Simulation summary

| compound | case | functional | remark | result |
|---|---|---|---|---|
| amorphous In-Ga oxide (In:Ga = 3:1) | In atom (bonded to 6 O at 2.09 to 2.33 Å), defect-free, quenched sample 7 | HSE06 on r2SCAN geometries | such values missed their lab check, which had only other elements; a learned potential made the glass; the sign means little, as η is near 1 | ¹¹⁵In quadrupolar coupling constant C_Q 195 MHz |
| amorphous multicomponent oxide with In, Ga and Zn cations in a mole ratio of 3:1:1 | In atom (bonded to 6 O; 3.73 Å from the defect) at an O vacancy holding two H (charge +2; as one H on metal and a hydroxyl; the missing O was bonded to 4 In; nearest metals In at 2.1 Å, In at 2.5 Å, In at 2.6 Å, In at 3.1 Å and In at 3.7 Å) | DFT-r2SCAN | such values missed their lab check, which had only other elements; a learned potential made the glass | ¹¹⁵In quadrupolar coupling constant C_Q -188 MHz; electric field gradient asymmetry parameter 0.62 |
| amorphous In-Ga-Zn oxide (In:Ga:Zn = 2:3:1) | In atom (with a share of the trapped electrons; neighbours O at 2.16, 2.21, 2.22, 2.30 and 2.38 Å; nearest metal Ga at 2.72 Å; 2.41 Å from the defect) at an O vacancy (charge 0; the missing O was bonded to 2 In and 1 Ga; nearest metals Ga at 1.5 Å, In at 2.4 Å, In at 2.5 Å, Zn at 2.9 Å and Ga at 2.9 Å) | DFT-r2SCAN | such values missed their lab check, which had only other elements; a learned potential made the glass | ¹¹⁵In quadrupolar coupling constant C_Q 242 MHz; electric field gradient asymmetry parameter 0.28 |
| amorphous multicomponent oxide with In, Ga and Zn cations in a mole ratio of 10:1:1 | In atom (bonded to 4 O; to 5 O without the defect; 2.69 Å from the defect) at an O vacancy holding one H (charge +1; as H on metal; the missing O was bonded to 2 In and 1 Ga; nearest metals Ga at 2.0 Å, In at 2.3 Å, In at 2.7 Å, Zn at 3.7 Å and Ga at 3.8 Å) | DFT-r2SCAN | such values missed their lab check, which had only other elements; a learned potential made the glass | ¹¹⁵In quadrupolar coupling constant C_Q -306 MHz; electric field gradient asymmetry parameter 0.71 |
| amorphous In-Ga-Zn oxide (In:Ga:Zn = 4:1:1) | In atom (bonded to 5 O; 3.23 Å from the defect) at an O vacancy with one H 2.9 Å away (charge -1; as H on metal; the missing O was bonded to 3 In and 1 Zn; the metals nearest to the vacant site are In at 1.9 Å, In at 2.1 Å, Zn at 2.2 Å, In at 2.2 Å and In at 3.6 Å) | LAK on r2SCAN geometries | such values missed their lab check, which had only other elements; a learned potential made the glass; it may ionize in a larger cell; metals trap two of the electrons, and in HSE06 such forms are almost never as stable as charge +1; the sign means little, as η is near 1 | ¹¹⁵In quadrupolar coupling constant C_Q 271 MHz |
| amorphous In-Ga-Zn oxide (In:Ga:Zn = 5:1:3) | In atom (bonded to 4 O; 3.31 Å from the defect) at interstitial H (charge -1; as a hydroxyl; nearest metals Zn at 2.5 Å, Zn at 2.8 Å, In at 2.8 Å, In at 2.8 Å and Zn at 2.8 Å) | LAK on r2SCAN geometries | such values missed their lab check, which had only other elements; a learned potential made the glass; it may ionize in a larger cell; metals trap two of the electrons, and in HSE06 such forms are almost never as stable as charge +1; includes a lasting rearrangement of the glass | ¹¹⁵In quadrupolar coupling constant C_Q 200 MHz |
| amorphous In-Zn mixed oxide with a molar In-to-Zn ratio of 1:1 | In atom (bonded to 6 O; 3.57 Å from the defect) at an O vacancy holding one H (charge -1; as H on metal; the missing O was bonded to 1 In and 2 Zn; nearest metals Zn at 1.7 Å, In at 1.9 Å, Zn at 2.0 Å, Zn at 3.1 Å and Zn at 3.4 Å) | LAK on r2SCAN geometries | such values missed their lab check, which had only other elements; a learned potential made the glass; it may ionize in a larger cell; metals trap two of the electrons, and in HSE06 such forms are almost never as stable as charge +1 | ¹¹⁵In quadrupolar coupling constant C_Q 63 MHz |
| In2O3 in the amorphous phase | In atom (bonded to 5 O and 1 H; to 6 O without the defect; 1.92 Å from the defect) at an O vacancy with one H 3.8 Å away (charge -1; as H on metal; the missing O was bonded to 3 In; the metals nearest to the vacant site are In at 1.8 Å, In at 1.9 Å, In at 2.2 Å, In at 3.5 Å and In at 3.5 Å) | LAK on r2SCAN geometries | such values missed their lab check, which had only other elements; a learned potential made the glass; it may ionize in a larger cell; metals trap two of the electrons, and in HSE06 such forms are almost never as stable as charge +1 | ¹¹⁵In quadrupolar coupling constant C_Q -145 MHz |